Simulation summary

Task: estimate the r2SCAN+U result for Sr3Mn2HfO9 (P-3m1) (remark: has imaginary modes; without LO-TO splitting).
Answer: top optical phonon 849 cm-1

Task: estimate the DFT (r2SCAN) result for BaTaF7 (P21/m) (remark: without LO-TO splitting).
Answer: top optical phonon 652 cm-1

Task: estimate the r2SCAN+rVV10 result for Ag2In2TeSe3 (C2) (remark: without LO-TO splitting).
Answer: top optical phonon 208 cm-1

Task: estimate the DFT (r2SCAN) result for natrotantite (Na2Ta4O11) (remark: without LO-TO splitting).
Answer: top optical phonon 893 cm-1